Computed values

compound  symmetry  system  method  me* [m_0]  measured
3C-carborundum  F4̄3m  at 5 GPa  DFT (PBE)  0.29  SiC (zincblende, F-43m) at ambient pressure: electron mass = 0.31 m_e
chalcopyrite-type LiPN₂  -  -1% uniaxial strain along [100]  AM05  0.44  -
β-cristobalite silicon(IV) oxide  I4̄2d  at 2 GPa  DFT (PBEsol)  0.53  SiO2 (amorphous): electron mass = 0.5 m_e (film, tunnelling effective mass, thermally grown thin oxide, Fowler-Nordheim tunnelling)
beryllium telluride  F4̄3m  -  PBE+SOC  0.36  -